{"formula": "AlF3", "sg": "P4/nmm", "case": "F vacancy, site 8j at 0.12 0.12 0.09", "xc": "r2SCAN with HSE06 band edges", "donor level (+/0) above Ev [eV]": 7.55, "donor level (+/0) below Ec [eV]": 2.47, "acceptor level (0/-) above Ev [eV]": 7.71, "acceptor level (0/-) below Ec [eV]": 2.31}
{"formula": "Mg3BN3", "sg": "P63/mmc", "case": "Si on B's site", "xc": "r2SCAN with HSE06 band edges", "donor level (+/0) above Ev [eV]": 0.53, "donor level (+/0) below Ec [eV]": 2.01, "acceptor level (0/-) above Ev [eV]": 1.51, "acceptor level (0/-) below Ec [eV]": 1.02}
{"formula": "TbAl3Cl12", "sg": "P3_112", "case": "V_Cl center, site 6c at 0.01 0.18 0.51", "xc": "HSE06", "remark": "4f levels left out", "donor level (+/0) above Ev [eV]": 3.70, "donor level (+/0) below Ec [eV]": 1.95, "acceptor level (0/-) above Ev [eV]": 3.70, "acceptor level (0/-) below Ec [eV]": 1.94}
{"formula": "β-Si3N4", "sg": "P63/m", "case": "C on Si's site next to interstitial O", "xc": "r²SCAN", "remark": "C_Si–O_i(+2) can rearrange into a lower defect; C_Si–O_i(0) can rearrange into a lower defect; C_Si–O_i can rearrange into a lower defect; the host may rearrange around C_Si–O_i(+2)", "transition level (2+/0) above Ev [eV]": -0.44}
{"formula": "defect chalcopyrite zinc aluminum telluride", "case": "Te_Al center, site 2b at 0 0 0.5", "xc": "r2SCAN+rVV10 with HSE06 band edges", "remark": "further charges may be stable", "donor level (+/0) above Ev [eV]": 0.82, "donor level (+/0) below Ec [eV]": 1.63, "acceptor level (0/-) above Ev [eV]": 1.30, "acceptor level (0/-) below Ec [eV]": 1.14, "transition level (-/3-) above Ev [eV]": 2.06, "transition level (-/3-) below Ec [eV]": 0.38}
{"formula": "FeGa3", "sg": "P42/mnm", "case": "Ge on Ga's site, site 8j at 0.34 0.34 0.26", "xc": "r2SCAN with HSE06 band edges", "donor level (+/0) above Ev [eV]": 0.85, "donor level (+/0) below Ec [eV]": 0.12}
{"formula": "zinc telluride (ZnTe)", "case": "O_Te center", "xc": "HSE06", "acceptor level (0/-) above Ev [eV]": 1.92, "acceptor level (0/-) below Ec [eV]": 0.40}
{"formula": "gallium(III) arsenide (GaAs)", "case": "N_As-H_i complex", "xc": "HSE06", "donor level (+/0) above Ev [eV]": 1.01, "donor level (+/0) below Ec [eV]": 0.33}